{"formula": "gas-phase dissociative electron attachment e⁻ + InMe(NH2) → InMe + NH2⁻", "xc": "ωB97M-V//ωB97X-D3(BJ)", "remark": "not checked against measurements", "minimum energy thermochemically required for the reaction at 0 K [eV]": 0.97}